* wurtzite AlN (P63mc, #186), hydrogen–hafnium defect pair (H_i–Hf_Al): PBE0 transition level ε(2+/0) measured from the VBM 2.76 eV, transition level ε(0/-) measured from the VBM 5.83 eV
* scheelite-type BaWO4 (I41/a), interstitial H: HSE06 hybrid DFT transition level ε(+/-) measured from the VBM 4.25 eV, transition level ε(+/-) measured down from the CBM 2.07 eV